Calculated properties

Crystal & Symmetry & System & Theory & Remark & Result \\
\hline
HfBaSb$_2$O$_8$ & C2/m, No. 12 & - & MACE-MPA-0 (machine-learned potential) & - & B$_0$ 41 GPa \\
HfRh$_2$Cu intermetallic & P4/mmm, No. 123 & - & PET-MAD-S 1.6 (machine-learned potential) & - & shear modulus (VRH average) 94.63 GPa; VRH Young's modulus 246.6 GPa; elastic stiffness c11 297.3 GPa; elastic stiffness c12 153.6 GPa; elastic stiffness c13 167.3 GPa; elastic stiffness c33 308.2 GPa \\
SrCa$_4$O$_5$ (strontium calcium oxide) & C2/m, No. 12 & - & BEEF-vdW & - & calculated minimum vertical band gap 3.976 eV \\
BaPb$_4$Te$_5$ (barium lead telluride) & Immm, No. 71 & - & DFT-HSE06 & - & cell volume per atom 36 A^3/atom \\
ScAuSnS$_3$ (scandium gold tin sulfide) & Cmcm, No. 63 & - & DFT-PBEsol & - & cell volume per atom 22 A^3/atom \\
ReIr$_8$ intermetallic & I4/mmm, No. 139 & - & DFT-r2SCAN & - & cell volume per atom 14 A^3/atom \\
ZrSn3SSe7 & P3m1 & - & r2SCANh & - & calculated minimum vertical band gap 1.694 eV \\
LaPdInGa$_2$ intermetallic & Imm2, No. 44 & +3% (100) biaxial strain & DFT-PBEsol & - & density of states within about 0.2 eV of the Fermi energy 0.551 states/eV per atom; E$_{strain}$ 15.52 meV atom⁻¹; average in-plane stress (tensile positive) 3.791 GPa \\
BaSrSi$_4$ (barium strontium silicide) & P2/m, No. 10 & - & WC & doubtful: it includes the strain energy of another functional's geometry & E$_f$ -0.4 eV atom⁻¹ \\
Sn$_3$HfSSe$_7$ & P3m1, No. 156 & - & SevenNet-l3i5+D3(BJ) (machine-learned potential) & - & E$_f$ -0.6 eV atom⁻¹ \\
Ga2B2N3P & R3m & - & HLE16 & - & hole effective mass m$_h$* harmonically averaged over directions 0.406 m_e \\
Ag$_2$Zn$_2$F$_7$ (silver zinc fluoride) & C2/m, No. 12 & - & DFT-r2SCAN & doubtful: it includes the strain energy of another functional's geometry & E$_f$ -1.9 eV atom⁻¹ \\